First-principles data

Q: What does PBE+D3(BJ) give for MoReS<sub>4</sub> (Pmma, no. 51) (uniaxial strain ∥ [010]: +1.5%)?
A: The volume is 17.1 Å³ per atom.